Computed values

PtSeTe (No. 156) (pressurized to 2 GPa) was studied in vdW-DF2 (remark: doubtful: it relaxed to a cell whose proportions differ from the given one's by over 8%), where its density of states N(E) averaged over approximately E_F ± 0.2 eV equals 0.335 states/eV per atom and its average Fermi velocity equals 4.371 10⁵ m/s.